DFT results

crystal & symmetry & case & method & remark & result \\
\hline
TaNb2MoAs4 & P1 & - & PET-MAD-S 1.6 (machine-learned potential) & - & bulk modulus 159 GPa \\
CdSnS$_2$ & #123 & neutral tin vacancy defect, 32-atom supercell, referenced to the pure elements & rVV10 & - & formation energy 1.1 eV \\
KCN$_6$O$_2$ & #2 & - & HISS & doubtful & hole mass (harmonic mean over directions) 2.881 m_e \\
MgMn$_2$Pd$_5$ & #12 & - & PBEsol & doubtful: it relaxed to a cell whose proportions differ from the given one's by over 8% & density of states within about 0.4 eV of the Fermi level 0.474 states/eV per atom; largest spin moment on one atom 3.714 μB \\
SrGeN$_2$ & #14 & (001) surface, slab thickness = 5.2 Å & HSE12s+SOC & - & electron affinity 1.6 eV \\
Ga5P3Sb2 & Imm2 & (010) surface, 10.1 Å film & r2SCAN & - & ionization potential 4.9 eV \\
La2AgZn4Ge3 & C222 & Al substituting for Ge (4-fold site), 1 in 9 & r2SCAN & - & substitution energy -0.1 eV \\
RbCuTe$_3$ & #15 & copper-site cadmium, 1 of 6 replaced & r2SCAN & - & substitution energy -0.5 eV \\
Sn$_4$OF$_6$ & #19 & - & PBEsol & - & formation energy -2.1 eV per atom \\
BaCuSO & Pmmm & - & SevenNet-0 (machine-learned potential) & - & volume 20 Å³ per atom \\
MnPt$_4$Co$_2$Ni$_2$ & #71 & - & HSE06 & - & theoretical band gap 0.0 eV \\
ordered In$_{0.2}$Ga$_{0.8}$As$_{0.8}$Sb$_{0.2}$ & #8 & (010) surface, slab thickness = 4.1 Å & PET-OMat-S (machine-learned potential) & - & surface energy 0.4 J/m² \\
BaMnIn$_3$ & #221 & - & HSE06 & doubtful & shear modulus (Hill average) 16.68 GPa; Young's modulus (Hill average) 30.56 GPa; elastic constant C11 50.42 GPa; elastic constant C12 -12.12 GPa; elastic constant C44 10.65 GPa; Poisson's ratio (Hill average) -0.084 \\
Ru$_5$Ni$_3$ & #187 & - & HSE06 & - & theoretical band gap 0.0 eV \\
FrLuS2 & P63/mmc & Gd substituting for Lu, 1 in 8 & r2SCAN & - & theoretical widest gap near the Fermi level 2.287 eV; theoretical gap between filled and empty levels 2.287 eV \\
VMoSi & P-62m & (10-10) surface, 23.0 Å film & LDA & - & work function 5.0 eV \\
ordered MoReS$_{2.5}$Te$_{1.5}$ & #6 & neutral rhenium vacancy defect (4-fold site), simulation box of 48 atoms & rVV10 & - & density of states within about 0.4 eV of the Fermi level 0.382 states/eV per atom \\
Cr3Pd2 & I4/mmm & (110) surface, 5.9 Å film & MS-B86bl & doubtful & density of states within about 0.2 eV of the Fermi level 1.287 states/eV per atom; spin polarisation near the Fermi level 35.91 %; largest spin moment on one atom 3.260 μB \\
ordered GaTe$_{0.5}$Se$_{0.5}$ & #12 & sheet, 1L & r²SCAN+D3(BJ) & - & ionization potential 5.7 eV \\
Y$_7$Co$_2$Te$_2$ & #44 & tellurium-site sulfur (8-fold site), 1 of 6 replaced & SevenNet-l3i5 (machine-learned potential) & - & substitution energy -0.5 eV \\
In2Ga3AsSb4 & R3m & - & PET-MAD-S 1.6 (machine-learned potential) & without LO-TO splitting & highest zone-center phonon frequency 246 cm⁻¹ \\
NaLiMnS$_2$ & #1 & neutral lithium-on-sodium antisite, simulation box of 30 atoms & WC & - & theoretical widest gap near the Fermi level 1.539 eV; theoretical gap between filled and empty levels 1.539 eV \\
ordered Mg$_{0.5}$Zn$_{0.5}$SnP$_2$O$_8$ & #12 & - & HSE06 & doubtful: it includes the strain energy of another functional's geometry & energy of mixing from MgSnP2O8 and ZnSnP2O8 in the C2/m structure 0.922 meV/atom \\
β-mercury tetraborate & - & mercury-site gallium, 1 of 4 replaced & r2SCAN & - & substitution energy -1.3 eV \\